Computed values

We ran DFT-PBEsol on the (100) surface of Fe3Pt [I4/mmm] (3.7 Å film) and found that its net magnetic moment μ is 2.32 Bohr magnetons per atom.
We ran DFT-r2SCAN on a (0001)-oriented surface of Mn-Fe-Ni compound MnFe$_2$Ni$_2$ [R$\bar{3}$m] (12.0-Å-thick slab) and found that its net magnetic moment μ is 2.27 Bohr magnetons per atom.
We ran DFT-HSE06 on a (110)-oriented surface of Pd-Ni compound Pd$_3$Ni$_7$ [C2/m] (10.4-Å-thick slab) and found that its net magnetic moment μ is 0.73 Bohr magnetons per atom.
We ran DFT-PBEsol on a (100) slab of WB (tungsten monoboride) (approximately 10 Å thick, with Fe on the outermost W sites) and found that its net magnetic moment μ is 0.30 Bohr magnetons per atom.
We ran DFT-r2SCAN on a (010)-oriented surface of Mn-Pt-Zn compound MnPt$_6$Zn$_5$ [Cmmm] (12.0-Å-thick slab) (remark: not the ground state) and found that its net magnetic moment μ is 0.37 Bohr magnetons per atom.
We ran MS2 on TiBr$_2$I [Ama2] and found that its net magnetic moment μ is 0.05 Bohr magnetons per atom.
When a (010)-oriented surface of nickel germanide Ni$_5$Ge [Cmmm] (15.5-Å-thick slab) is calculated with DFT-HSE06 (remark: doubtful: the cells may be in different spin or electronic states, so their differences needn't come from the stated change), the net magnetic moment μ is 0.47 Bohr magnetons per atom.
When KH$_2$MnPO$_5$ [Pmn2$_1$] is calculated with r2SCAN+SOC (remark: not the ground state), the net magnetic moment μ is 0.50 Bohr magnetons per atom.
We ran SCAN on the cesium cadmium iron fluoride Cs$_4$CdFeF$_8$ [Cmmm] and found that its net magnetic moment μ is 0.29 Bohr magnetons per atom.
When a (001)-oriented surface of Cr-Rh-Pt compound Cr$_2$Rh$_3$Pt$_4$ [C2/m] (7.6-Å-thick slab) is calculated with DFT-r2SCAN (remark: not the ground state; doubtful), the net magnetic moment μ is 0.29 Bohr magnetons per atom.
We ran HSEsol on a (101)-oriented surface of Zr-Ru-Co compound Zr$_5$RuCo$_4$ [P4/mmm] (9.3-Å-thick slab) and found that its net magnetic moment μ is 0.42 Bohr magnetons per atom.
We ran DFT-r2SCAN on Cs₂RuF₂I₃Br [Fmm2, no. 42] and found that its net magnetic moment μ is 0.22 Bohr magnetons per atom.
When a (0001) slab of Ni-Sn compound Ni$_2$Sn$_3$ (approximately 11 Å thick, with Co on the outermost Ni sites) is calculated with DFT-HSE06, the net magnetic moment μ is 0.23 Bohr magnetons per atom.
We ran r2SCAN+rVV10 on a (001)-oriented surface of V-Al compound VAl$_{12}$ [Im$\bar{3}$] (7.5-Å-thick slab) and found that its net magnetic moment μ is 0.11 Bohr magnetons per atom.
When a (0001)-oriented surface of V-Pt compound VPt$_3$ [P6$_3$/mmc] (8.9-Å-thick slab) is calculated with DFT-PBEsol, the net magnetic moment μ is 0.18 Bohr magnetons per atom.
When a (100)-oriented surface of scandium iron cobalt antimonide ScFeCo$_2$Sb$_2$ [Pmn2$_1$] (8.3-Å-thick slab) is calculated with DFT (LDA), the net magnetic moment μ is 0.45 Bohr magnetons per atom.
When α-dicobalt silicide(110) surface (8.8-Å-thick slab) is calculated with DFT-r2SCAN, the net magnetic moment μ is 0.73 Bohr magnetons per atom.
When a (11$\bar{2}$0)-oriented surface of molybdenum manganese aluminum carbide Mo$_3$MnAl$_2$C$_2$ [P3m1] (4.4-Å-thick slab) is calculated with HISS, the net magnetic moment μ is 0.45 Bohr magnetons per atom.
We ran DFT-HSE06 on the gadolinium zirconium oxide Gd$_2$ZrO$_5$ [Cmcm] and found that its net magnetic moment μ is 1.75 Bohr magnetons per atom.
We ran rMS-RPBEl on SrCo$_2$PAs [I4mm] and found that its net magnetic moment μ is 0.14 Bohr magnetons per atom.
When the (110) surface of Mn3Co [Fm-3m] (6.0 Å film) is calculated with DFT-PBEsol (remark: doubtful), the net magnetic moment μ is 1.11 Bohr magnetons per atom.
When a two-dimensional structure of manganese tin selenide MnSnSe$_4$ [C2/m] (number of layers: 2) is calculated with v2-sregTM, the net magnetic moment μ is 0.49 Bohr magnetons per atom.
When MnAsSe$_4$ [C2/m] is calculated with rVV10+SOC, the net magnetic moment μ is 0.39 Bohr magnetons per atom.
When double perovskite LiLa$_2$ReO$_6$ is calculated with DFT-r2SCAN, the net magnetic moment μ is 0.20 Bohr magnetons per atom.